First-principles data

formula & symmetry & case & method & remark & result \\
\hline
Rh & Fm-3m & cleavage fracture on a (111) plane decorated with Ca_Rh substitutional defects, Γ_Ca = 4.0 nm⁻² (1 per 4 primitive 2D cells), cell charge q = 0, cleaved between atomic planes spaced by 2.19 Å & r²SCAN+rVV10 on r²SCAN geometries & not checked against measurements; r2SCAN probably overstates the clean faces' magnetism & change in rigid work of separation per Ca atom relative to the pure crystal -0.90 eV; ideal cleavage strength (rigid separation, estimated at the opening where the r2SCAN stress peaks) 31.0 GPa; relative shift of the maximum traction from the pure-crystal value, estimated at the opening of maximum traction in r2SCAN -16.3 % \\
otherwise clean AlN(11-20) & - & reaction N2H4(g) + H* → N2H3* + H2(g) (exchange with a surface group; the molecule's H atom bonds to the surface group's H atom, and the rest of the molecule stays on the surface) at a surface Al atom, calculated in a cell of 1.07 square nanometers & r²SCAN+rVV10 & not checked against measurements & adsorption energy E_ads of the reactant (negative = exothermic) -2.48 eV; energy of the separated products relative to the separated reactants -1.51 eV; energy of the adsorbed products relative to the separated reactants, prior to desorption -1.73 eV; gaseous product desorption energy 0.22 eV \\
Sc in place of one Si atom 1.9 Å below the Si-terminated NbSi2(10-12) surface & - & - & r²SCAN+rVV10 on rescaled rev-vdW-DF2 geometries & the same calculation in rev-vdW-DF2 missed its lab check on pure metals & substitutional energy of Sc at the Si site (μ_Sc and μ_Si from the pure solids) 1.53 eV; segregation energy ΔE_seg referenced to a like site 4.1 Å beneath the surface (negative values favour this site) 0.22 eV \\
4H-SiC & - & V_Si–Hᵢ pair, Si_h site, net magnetic moment 2 μB at q = -1 and 1 μB at q = -2, not the lowest-energy form but a metastable one at q = -2 & r²SCAN + one-dimensional multiphonon theory with HSE06 coupling & the spin is unsure; from an extrapolated curve; other routes probably dominate; such values missed their lab check badly, and real capture can be far faster & direct multiphonon-emission cross section for valence-band hole capture at 300 K, q = -2 2.8e-23 cm² \\
In-Zn-O in the amorphous phase (In:Zn at. ratio 5:1) & - & O atom (bonded to 4 In; 3.60 Å from the defect) at an O vacancy (charge +2; the missing O was bonded to 2 In and 1 Zn; nearest metals Zn at 2.3 Å, In at 2.5 Å, In at 2.9 Å, Zn at 3.2 Å and In at 3.2 Å) & HSE06 on r²SCAN geometries & such values missed their lab check; a learned potential made the glass & ¹⁷O quadrupole coupling constant (C_Q) 3.63 MHz \\
ZrN & Fm-3m & He hopping between interstitial positions & r²SCAN + harmonic transition-state theory & not checked against measurements; most of the impurity would be trapped at vacancies, so a measured diffusivity would be lower & base-10 logarithm of the diffusivity D (m²/s) at 100 °C -20.4; base-10 logarithm of the diffusivity D (m²/s) at 400 °C -14.1; base-10 logarithm of the diffusivity D (m²/s) at 800 °C -11.1; activation energy for diffusion from the Arrhenius slope at 400 °C 1.05 eV; base-10 logarithm of the Arrhenius prefactor for diffusion in m²/s at 400 °C -6.2 \\
non-crystalline In–Ga–Zn oxide with [In]:[Ga]:[Zn] = 2:1:2 & - & Ga atom (bonded to 4 O; to 5 O without the defect; 2.07 Å from the defect) at an O vacancy (charge +2; the missing O was bonded to 1 In, 1 Ga and 2 Zn; nearest metals Ga at 2.1 Å, Zn at 2.4 Å, In at 2.6 Å, Zn at 2.8 Å and In at 3.1 Å) & r²SCAN & such values missed their lab check; a learned potential made the glass; includes a lasting rearrangement of the glass & ⁷¹Ga NMR quadrupolar coupling parameter C_Q 25.7 MHz; quadrupolar asymmetry parameter ηQ 0.54 \\
titanium-doped 2H-MoS₂ (P63/mmc) at a doping level of 7.7×10²⁰ atoms/cm³ (4.17% Mo-site substitution) & - & bulk layered structure, periodically repeated neutral impurities, r2SCAN+rVV10 lattice of the pure host, spin-orbit coupling not included & r²SCAN on r²SCAN+rVV10 geometries & not checked against measurements; its carriers just fill a band of the ordered array, and might be free in a random alloy & calculated gap between occupied and unoccupied bands of the doped supercell at the sampled k-points 0.153 eV \\